ordered Mg0.4Zn0.6Se0.4Te0.6 (R3m) by r2SCAN+D3(BJ)-ATM -> harmonic average of the effective mass of holes over crystal directions 0.344 m_0
CaAl2Te4 (I422) by mTASK -> harmonic average of the effective mass of holes over crystal directions 0.340 m_0
ordered MgAl0.5Ga1.5O4 (Cm) by r²SCAN -> harmonic average of the effective mass of holes over crystal directions 2.199 m_0, highest Γ-point phonon frequency of the simulation cell 735.0 cm-1, ΔH_mix relative to MgAl2O4 (R3m) and MgGa2O4 (R3m) -4.203 meV atom⁻¹
GaNbO4 (Pnc2) by r²SCAN (remark: doubtful) -> harmonic average of the effective mass of holes over crystal directions 2.163 m_0
ordered Ba0.2Sr0.8O (C2/m) by LDA -> harmonic average of the effective mass of holes over crystal directions 1.515 m_0
AgSnCl3 (R-3) by PBEsol -> harmonic average of the effective mass of holes over crystal directions 1.257 m_0, Voigt–Reuss–Hill shear modulus 3.85 GPa, E_VRH 11.08 GPa, elastic stiffness constant C11 42.32 GPa, elastic stiffness constant C12 34.82 GPa
In2TiF6 (C2/m) by PBEsol -> harmonic average of the effective mass of holes over crystal directions 0.686 m_0, Voigt–Reuss–Hill shear modulus 6.99 GPa, E_VRH 18.26 GPa, Poisson's ratio (Hill) 0.306, longitudinal sound speed in the polycrystalline material 2.453 km s⁻¹
HgZn2Te3 (Imm2) by r²SCAN -> harmonic average of the effective mass of holes over crystal directions 0.169 m_0
InAlSe2 (P-1) by HSE12s -> harmonic average of the effective mass of holes over crystal directions 0.307 m_0
ordered BaGeAs0.5P1.5 (C2) by r²SCAN -> harmonic average of the effective mass of holes over crystal directions 0.376 m_0, Voigt–Reuss–Hill shear modulus 23.82 GPa, E_VRH 61.57 GPa, ΔH_mix relative to BaGeP2 (I-42d) and BaGeAs2 (I-42d) 1.822 meV atom⁻¹, Poisson's ratio (Hill) 0.292, longitudinal sound speed in the polycrystalline material 4.205 km s⁻¹
Ba3La3YO9 (R3) by mBEEF -> harmonic average of the effective mass of holes over crystal directions 1.620 m_0
WMo2Se3Te3 (Cm), isolated sheet, 2 layers by r2SCAN+rVV10 -> harmonic average of the effective mass of holes over crystal directions 0.583 m_0